DFT results

| Compound | Space group | Case | Functional | Result |
|---|---|---|---|---|
| gahnite (ZnAl2O4) | - | uniaxial [110] strain of -0.75% | HSE06 | calculated smallest direct gap 5.978 eV; energy relative to the unstrained cell 0.496 meV/atom; uniaxial stress, positive in tension -2.258 GPa |
| Al5P3Sb2 | I-4m2 | - | HSEsol | calculated smallest direct gap 1.288 eV |